Computed values

At the r2SCAN+D3(BJ) level, a neutral Ta-on-Sn antisite (site 2 of 2) in Ta2Sn2S7Se in P3m1 (48-atom cell) shows a mean radial displacement of the defect's first coordination shell (positive outward) of -0.080 Å and a largest atomic shift in the host crystal of 0.103 Å.

At the r2SCAN+rVV10 level, a neutral Ta-on-W antisite (next to 3 Se and 3 Te) in TaW3Se5Te3 in Pm (24-atom cell) shows a mean radial displacement of the defect's first coordination shell (positive outward) of 0.038 Å and a largest atomic shift in the host crystal of 0.100 Å.

According to r2SCAN+rVV10, a neutral Se vacancy (site 3 of 3) in W2SSe3 in Imm2 (24-atom cell) has a mean radial displacement of the defect's first coordination shell (positive outward) of -0.077 Å and a largest atomic shift in the host crystal of 0.108 Å.

According to DFT-PBEsol, a neutral Ge vacancy in Sn2GeSiO8 in P2/m (48-atom cell) has a mean radial displacement of the defect's first coordination shell (positive outward) of 0.137 Å and a largest atomic shift in the host crystal of 0.241 Å.

According to DFT (r2SCAN), a neutral Vac_Rh center in Rh3CaO4 in Pm-3n, No. 223 (supercell of 32 atoms) has a mean radial displacement of the defect's first coordination shell (positive outward) of 0.106 Å and a largest atomic shift in the host crystal of 0.153 Å.

At the DFT (r2SCAN) level, a neutral Vac_Nb center (3-fold site) in Nb6CP2 in C2/m, No. 12 (supercell of 27 atoms) shows a mean radial displacement of the defect's first coordination shell (positive outward) of -0.103 Å and a largest atomic shift in the host crystal of 0.143 Å.

At the hybrid DFT (HSE06) level, a neutral P_Sb center in In4P2AsSb in P-4m2, No. 115 (supercell of 32 atoms) shows a mean radial displacement of the defect's first coordination shell (positive outward) of -0.182 Å and a largest atomic shift in the host crystal of 0.183 Å.

According to DFT (r2SCAN), a neutral Ag vacancy (5-fold site) in Ca2Ag3Ga4Al in P-4m2 (30-atom cell) has a mean radial displacement of the defect's first coordination shell (positive outward) of -0.181 Å and a largest atomic shift in the host crystal of 0.214 Å.

At the DFT (r2SCAN) level, a neutral Vac_Ge center (next to 2 Ge and 8 Nb) in WNb4Ge3 in C2/c, No. 15 (supercell of 32 atoms) shows a mean radial displacement of the defect's first coordination shell (positive outward) of -0.059 Å and a largest atomic shift in the host crystal of 0.158 Å.

At the DFT (r2SCAN) level, a neutral Ca-on-Y antisite in CaYAgCu in F-43m (32-atom cell) shows a mean radial displacement of the defect's first coordination shell (positive outward) of 0.097 Å and a largest atomic shift in the host crystal of 0.124 Å.

According to DFT-PBEsol, a neutral Vac_S center (site 1 of 2) in Ge7S2SeTe4 in Cm, No. 8 (supercell of 42 atoms) has a mean radial displacement of the defect's first coordination shell (positive outward) of -0.095 Å and a largest atomic shift in the host crystal of 0.334 Å.

At the DFT (r2SCAN) level, a neutral Ca_Se center (next to 3 Ca, 2 Sr and 1 Y) in YCa2SrSe4 in P2/m, No. 10 (supercell of 32 atoms) shows a mean radial displacement of the defect's first coordination shell (positive outward) of 0.173 Å and a largest atomic shift in the host crystal of 0.611 Å.